isolated slab with 5 metal-atom layers built from bulk ferroelectric Pca21 ZrO2 in the (111) orientation, polar axis c, with 4 H2O taken up on each face and 1 × (H⁺ taken off on the positive face and H⁺ added on the negative face) per 46 Å² cell; one-shot HSE06 on r2SCAN+rVV10 orbitals and geometries (remark: not checked against measurements; some molecules are loosely bound and turn easily; sensitive to the arrangement of H); ionisation energy minus that of the adsorbate-free film (taken from the bulk valence band edge, mean of both sides): -1.61 eV
isolated slab with 5 metal-atom layers built from bulk ferroelectric Pca21 Hf0.5Zr0.5O2 in the (111) orientation, polar axis c, Hf and Zr in alternate planes, with 4 × (O replaced by NH) on each face per 45 Å² cell; one-shot HSE06 on r2SCAN+rVV10 orbitals and geometries (remark: not checked against measurements; sensitive to the arrangement of H); ionisation energy minus that of the adsorbate-free film (taken from the bulk valence band edge, mean of both sides): -1.68 eV
free-standing rutile (P42/mnm) TiO2(110) slab with 4 cation layers, 2×1 cell, with 5 H2O taken up on each face per 38 Å² cell; one-shot HSE06 on r2SCAN+rVV10 orbitals and geometries (remark: not checked against measurements; some molecules are loosely bound and turn easily; sensitive to the arrangement of H); ionisation energy minus that of the adsorbate-free film (taken from the bulk valence band edge, mean of both sides): -0.83 eV
isolated slab with 5 metal-atom layers built from bulk ferroelectric Pca21 HfO2 in the (111) orientation, polar axis c, with 1 HCl taken up on each face per 45 Å² cell; one-shot HSE06 on r2SCAN+rVV10 orbitals and geometries (remark: not checked against measurements; sensitive to the arrangement of H); ionisation energy minus that of the adsorbate-free film (taken from the bulk valence band edge, mean of both sides): 0.65 eV
free-standing rutile (P42/mnm) SnO2(110) slab with 4 cation layers, 2×1 cell, with 2 × (O replaced by NH) on each face per 43 Å² cell; one-shot HSE06 on r2SCAN+rVV10 orbitals and geometries (remark: not checked against measurements; sensitive to the arrangement of H); ionisation energy minus that of the adsorbate-free film (taken from the bulk valence band edge, mean of both sides): -1.67 eV
substrate-free alpha-Al2O3 film (R-3c corundum) with (01-12) orientation and 8 layers of cations, indexed on a 4.8 × 4.8 × 13.0 Å cell, with 1 HCl taken up on each face per 24 Å² cell; one-shot HSE06 on r2SCAN+rVV10 orbitals and geometries (remark: not checked against measurements; sensitive to the arrangement of H); ionisation energy minus that of the adsorbate-free film (taken from the bulk valence band edge, mean of both sides): 1.82 eV
unsupported (111) thin film of fluorite-structured CeO2 (Fm-3m) with 5 cation layers, with 7 H2O taken up on each face per 51 Å² cell; one-shot HSE06 on r2SCAN+rVV10 orbitals and geometries (remark: not checked against measurements; some molecules are loosely bound and turn easily; sensitive to the arrangement of H); ionisation energy minus that of the adsorbate-free film (taken from the bulk valence band edge, mean of both sides): -0.67 eV
free-standing rock-salt (Fm-3m) MgO(100) slab with 8 cation layers, 2×2 cell, with 4 HF taken up on each face per 35 Å² cell; one-shot HSE06 on r2SCAN+rVV10 orbitals and geometries (remark: not checked against measurements; it may have no barrier to the lower form; sensitive to the arrangement of H; only metastable); ionisation energy minus that of the adsorbate-free film (taken from the bulk valence band edge, mean of both sides): 2.07 eV
substrate-free film of 6 cation layers cut parallel to (10-10) from a wurtzite-type GaN crystal (P63mc), 2×1 cell, with 2 H2O taken up on each face per 33 Å² cell; one-shot HSE06 on r2SCAN+rVV10 orbitals and geometries (remark: not checked against measurements; sensitive to the arrangement of H); ionisation energy minus that of the adsorbate-free film (taken from the bulk valence band edge, mean of both sides): 0.38 eV